{"formula": "vacancy-compensated Gd-doped Pca2₁ Hf0.5Zr0.5O2, Gd on 6.25% of cation sites and vacancies on 1.56% of O sites", "case": "(001)-oriented film at -2% epitaxial strain, biaxial, one Hf15Zr15Gd2O63 special quasirandom structure, uniform switching through the t-phase", "xc": "HSE06 on r²SCAN+rVV10 geometries", "remark": "4f levels left out", "theoretical bandgap (at the transition state) [eV]": 5.18}
{"formula": "amorphous In-Zn oxide (In:Zn = 1:1)", "case": "Zn atom (with a share of the trapped electrons; neighbours O at 1.90, 1.94 and 1.97 Å; nearest metal Zn at 3.04 Å; 2.55 Å from the defect) at an O vacancy (charge 0; the missing O was bonded to 3 In and 1 Zn; nearest metals In at 2.0 Å, In at 2.4 Å, Zn at 2.6 Å, In at 2.8 Å and Zn at 3.4 Å)", "xc": "HSE06 on r²SCAN geometries", "remark": "such values missed their lab check; a learned potential made the glass", "zinc-67 quadrupolar coupling C_Q [MHz]": 45.2, "electric-field-gradient (EFG) asymmetry η": 0.36}
{"formula": "indium gallium zinc oxide (InGaZnO4)", "sg": "P2/m", "case": "substitutional Al on the Ga site next to the F interstitial (Al_Ga–F_i), Ga/Zn row ordering, q = -1", "xc": "DFT (r2SCAN)", "average partial charge from Bader analysis of 2 oxygen atoms 1.9 Å away from the defect center [e]": -1.40, "net Bader charge of one oxygen atom located 2.0 Å from the centre of the defect [e]": -1.38, "average partial charge from Bader analysis of 2 zinc atoms 2.5 Å away from the defect center [e]": 1.38, "net Bader charge of one oxygen atom located 2.5 Å from the centre of the defect [e]": -1.37, "net Bader charge of one oxygen atom located 2.8 Å from the centre of the defect [e]": -1.42, "average partial charge from Bader analysis of 3 oxygen atoms 3.1 Å away from the defect center [e]": -1.28}
{"formula": "hydrogenated amorphous silicon carbonitride (SiCN:H) with 21% H (modelled as Si46N32C26H28)", "case": "one HF molecule, at one cell's lowest site, centred 2.47 Å from the nearest atom of the undisturbed glass, closest contact H to N 1.53 Å", "xc": "rev-vdW-DF2 on r²SCAN+rVV10 geometries", "remark": "not checked against measurements; the glass is a bond-switching model; for the intact gas, which may also react with the glass", "solution energy (relative to the free gas, negative if bound) [eV]": -0.54}
{"formula": "rutile-type TiO2 with 1 Sn substituted for Ti per 8 formula units", "case": "(101) film coherently strained to IrO2, space group P-1, ideal rutile axes, single domain, T = 0 K, constant strain", "xc": "DFT (PBEsol)", "remark": "the same calculation in r2SCAN+rVV10 missed its lab check; for one orientation of the dopants; undoped rutile TiO2 comes out much too soft", "lowest principal static dielectric constant": 153, "intermediate principal value of the static permittivity tensor": 232, "static relative permittivity εr (maximum principal value)": 348}
{"formula": "CF3C(O)CC(O)O* → CF3C(O)CCO* + O* on Cu(111)", "xc": "rev-vdW-DF2", "d(C–O) at the transition state for the bond being cleaved [Å]": 2.00, "absolute value of the transition-state imaginary frequency, frozen slab [cm⁻¹]": 275, "net atomic Bader charges summed over the adsorbate in the transition state [e]": -1.48, "ZPE correction to the forward barrier [eV]": -0.03}
{"formula": "amorphous In-Ga-Zn oxide (In:Ga:Zn = 5:1:6)", "case": "O atom (of those within 4 Å) whose 1s level changes most at an O vacancy (charge 0)", "xc": "r²SCAN with half a core hole", "remark": "such values missed their lab check; a learned potential made the glass; some sites may ionize in a larger cell; some sites include a lasting rearrangement of the glass", "first-moment (centroid) shift ΔE of the O K-edge absorption versus the same atom in the defect-free host, mean for 15 sites [eV]": -0.05, "O K-edge absorption centroid shift relative to the same atom without the defect, minimum over 15 sites [eV]": -0.41, "defect-induced shift of the O K-edge XAS centroid for the same atom (highest of 15 sites) [eV]": 0.29, "1σ width of the distribution of O K-edge absorption centroid shifts over 15 sites [eV]": 0.19}
{"formula": "first intermediate in the aqueous cleavage of the Sn-O bond of Sn(OH)2F-OSn(OH)3 (a cluster model of SnO2) by HF with H3O⁺", "case": "3 further explicit waters, etchant at 1 mol/L, its parts already together, a path on which the metal first binds the new group; at this point: with the bond whole and a new group other than water on the metal", "xc": "B3LYP-D4/C-PCM", "Sn–O(leaving group) distance [Å]": 2.101}
{"formula": "clean InP(110)", "case": "surface In atom (bonded to 3 P, and to O of the adsorbate; 2.3 Å below the adsorbate-free surface's top heavy atom; one of 2 alike) beside reacted O3 (split into 3 × O (on In and P)), coverage 0.68 × 10¹⁴ cm⁻²", "xc": "HSE06 ΔSCF on r²SCAN+rVV10 geometries", "remark": "its lab check passed, but had no case like this; its calibration, in a metal, may not carry over; other products may be lower", "In 3d5/2 XPS binding energy referred to the vacuum level of the surface before adsorption and calibrated to a single measured peak [eV]": 449.24}
{"formula": "initially bare TiN(100), then modified (N replaced by O: 8.4 per nm²)", "case": "recoil ejection of Ti from the surface, kick along the outward normal to the Ti atom, which has 2 Ti-N and 3 Ti-O bonds to the surface and lies 0.36 Å below the highest atom, 0.71 nm² cell at 0 K, one trajectory after a recoil of 6.922 eV", "xc": "r²SCAN molecular dynamics", "largest force drawing Ti back toward the surface [eV/Å]": 2.78, "outward normal displacement of Ti at peak force [Å]": 1.41, "angle between the flight direction and the surface normal as the Ti comes clear [°]": 21, "tangential kinetic energy of the titanium atom as it breaks free of the surface [eV]": 0.08, "kinetic energy Ek of the slab as the titanium atom comes free of the surface [eV]": 0.28, "maximum slab-atom displacement d_max as the Ti clears the surface [Å]": 0.28}
{"formula": "amorphous Si3N4 with 4.3 NH2 and 4.3 NH per nm², carrying the product of Ru(tmm)(CO)3 → Ru(tmm)(CO)2* + CO", "case": "reaction Ru(tmm)(CO)2* + H2 → RuH(CO)2(tmm·H)* (and then RuC6H8O2 leaves to the gas), at a gas pressure of 10 Pa, in a 1.16 nm² simulation cell", "xc": "transition-state theory on optB88-vdW//r²SCAN+rVV10", "remark": "not checked against measurements; an upper limit; its edge-sharing tetrahedra may be unusually reactive; one patch of a glass that a learned potential made; the slab has a lower form", "lg(r_net / s⁻¹) per site, competing pathways excluded, T = 150 °C": -6.7, "lg(r_net / s⁻¹) per site, competing pathways excluded, T = 250 °C": -4.7, "lg(r_net / s⁻¹) per site, competing pathways excluded, T = 350 °C": -3.3, "lg(r_net / s⁻¹) per site, competing pathways excluded, T = 450 °C": -2.3}
{"formula": "monoclinic Ga2O3", "case": "substitutional C on the O site (C_O), 3-fold Ga-coordinated O site, mean distance 1.87 Å, total magnetic moment 0 μB for q = +2 and 1 μB for q = +1, metastable configuration for q = +2", "xc": "HISS", "remark": "one charge is never the lowest (negative U); a lower electronic state was found; the host also self-traps holes; such values missed their lab check", "vertical photoluminescence energy for hole capture at charge +1 [eV]": 0.44, "optical ionization energy (vertical) for hole detrapping from charge +2 [eV]": 3.77}
{"formula": "SiBrCH3* on Si-terminated t-MoSi2(112)", "xc": "rev-vdW-DF2", "shortest Si_ads–Si_surf distance [Å]": 2.28, "minimum bond length from adsorbed-species silicon to surface molybdenum [Å]": 2.57, "internal C-H bond length of the adsorbate [Å]": 1.10, "internal C-Si bond length of the adsorbate [Å]": 1.88, "internal Si-Br bond length of the adsorbate [Å]": 2.29}
{"formula": "gas-phase reaction CH3CH2OH + Si(OCH3)(OSiH3)3 → Si(OH)(OSiH3)3 + CH3CH2OCH3", "case": "second reactant: a molecular model of a methoxy group; surface modeled: silica", "xc": "ωB97M-V//ωB97X-D3(BJ)", "remark": "not checked against measurements", "enthalpy barrier at 298 K with respect to the free reactants on the singlet potential energy surface [kJ mol⁻¹]": 268.0}
{"formula": "isolated neutral F–Mg atom pair", "case": "lowest electronic state identified", "xc": "scalar-relativistic r²SCAN", "relative energy E_rel of the second-lowest vs. the lowest electronic configuration found at 0.1 Å [eV]": 0.12, "relative energy E_rel of the second-lowest vs. the lowest electronic configuration found at 0.25 Å [eV]": 0.42, "relative energy E_rel of the second-lowest vs. the lowest electronic configuration found at 0.3 Å [eV]": 0.59, "relative energy E_rel of the second-lowest vs. the lowest electronic configuration found at 0.35 Å [eV]": 0.41, "relative energy E_rel of the second-lowest vs. the lowest electronic configuration found at 0.4 Å [eV]": 0.11, "relative energy E_rel of the second-lowest vs. the lowest electronic configuration found at 0.45 Å [eV]": 0.21}
{"formula": "bare Mo(110)", "case": "reaction C5H13O2Si* + H2O → C5H14O2Si + OH* at a full inhibitor layer of trimethoxy(propyl)silane (bound by Si(nPr)(OMe)3 → SiC5H13O2* + CH2O* + ½ H2; 2.0 per nm²), 1.54 nm² cell", "xc": "rev-vdW-DF2//r²SCAN+rVV10", "remark": "r2SCAN+rVV10 missed its lab check on layers' densities and losses; the saddle may be that of another motion", "activation energy from the adsorbed state [eV]": 0.58, "ΔE‡ relative to the separated reactants [eV]": 0.13, "largest barrier from a minimum on the path itself [eV]": 1.69}
{"formula": "intermetallic La7Rh3", "sg": "P63mc", "case": "cell and coordinates from the r²SCAN meta-GGA", "xc": "LAK + Boltzmann transport with a constant mean free path", "remark": "the same calculation in r2SCAN missed its lab check", "apparent Hall density at T = 295 K based on the magnitude of the average RH [×10²² cm⁻³]": 5.60, "Hall mobility per nm of mean free path at 295 K [cm²/(V s)]": 0.390}
{"formula": "single Ta adatom on uncoated AlN(10-10)", "xc": "DFT (PBEsol)", "remark": "the same calculation in r2SCAN+rVV10 missed its lab check on barriers; assumes that the spin changes freely along the path", "activation energy for adatom hopping along the easiest direction [eV]": 0.981, "ΔE_hop, second easiest direction [eV]": 3.515}
{"formula": "CH3CH2CH3 adsorbed on the (131) surface of C54-phase TiSi2 with mixed Si/Ti termination (lattice parameters a < b < c)", "xc": "rev-vdW-DF2", "remark": "this method missed its lab check", "chemisorption or physisorption energy (negative if bound) [eV]": -0.68, "formation energy w.r.t. CH4(g) + H2(g) [eV]": 0.65}
{"formula": "a 4-atom Au cluster on bare MgO(100)", "case": "lowest form found, unreacted with the surface", "xc": "rev-vdW-DF2", "remark": "the same calculation in r2SCAN+rVV10 missed its lab check", "−E_form per atom of the adsorbed cluster, relative to isolated adatoms (positive = stable) [eV]": 1.11, "energy required to detach a single atom from the cluster onto the bare surface as an isolated adatom [eV]": 1.94, "excess energy per atom relative to the bulk metal [eV]": 1.18, "average binding energy per atom of the supported cluster, free-atom reference (positive = bound) [eV]": 2.19, "energy to split into supported clusters of 2 and 2 atoms [eV]": 0.67}
{"formula": "amorphous phase of In-Ga-Zn-O with 1:1:4 cation stoichiometry", "case": "O atom (neighbours Ga at 1.90 Å (which has 4 O), Zn at 2.02 Å (5 O), Zn at 2.07 Å (4 O), Zn at 2.10 Å (5 O); 3.96 Å from the defect) at an O vacancy (charge 0; the missing O was bonded to 1 In, 1 Ga and 1 Zn; nearest metals Ga at 1.4 Å, Zn at 1.5 Å, In at 2.8 Å, Ga at 3.3 Å and Zn at 3.5 Å), 1 eV broadening applied, energy calibrant: measured ZnO peak", "xc": "r²SCAN with half a core hole", "remark": "such values missed their lab check; a learned potential made the glass", "O K-edge onset energy (σ = 0.25 Mb) [eV]": 532.18, "centroid energy of the O K-edge absorption spectrum between 528 and 548 eV [eV]": 538.74, "photon energy of the 1st of 2 absorption maxima at the oxygen K edge [eV]": 534.8, "photon energy of O K-edge absorption peak 2 of 2 [eV]": 537.9}
{"formula": "CoSi(100) slab with one Mo atom substituted at the Co site 0.1 Å below its Co/Si-terminated surface", "xc": "rev-vdW-DF2", "h_Mo above the clean-surface top atomic plane [Å]": 0.36, "displacement Δr of Mo from its nominal lattice site [Å]": 0.42, "shortest d(Mo–Si) [Å]": 2.44, "shortest d(Mo–Co) [Å]": 2.87, "Bader effective charge of Mo [e]": 0.08, "max. host atom displacement [Å]": 0.12}
{"formula": "gaseous MoO(acac)", "case": "name: (acetylacetonato)oxomolybdenum", "xc": "binary-encounter-Bethe (BEB) theory on Hartree-Fock orbitals with an ωB97M-V threshold", "remark": "not checked against measurements; Hartree-Fock's electronic state may differ from DFT's; a ground state's spin is unsure", "Maxwellian EII rate coefficient at kT_e = 2 eV [m³/s]": 8.7e-16, "Maxwellian EII rate coefficient at kT_e = 3 eV [m³/s]": 4.9e-15, "Maxwellian EII rate coefficient at kT_e = 5 eV [m³/s]": 2.6e-14, "Maxwellian EII rate coefficient at kT_e = 10 eV [m³/s]": 1.3e-13}
{"formula": "monoclinic HfO2", "case": "substitutional Lu on the Hf site next to substitutional Si on the Hf site (Lu_Hf–Si_Hf), charge -1, C1 symmetry, local vibrational mode: the highest of 2, mainly a stretch of O-Si", "xc": "DFT (r2SCAN)", "normalized kinetic energy distribution (KED) weight in the mode for a neighboring O atom 1.63 Å away from the defect's Si": 0.74, "kinetic energy distribution (KED) fraction for the Si atom in the defect": 0.18, "normalized kinetic energy distribution (KED) weight in the mode for a neighboring O atom 1.69 Å away from the defect's Si": 0.03}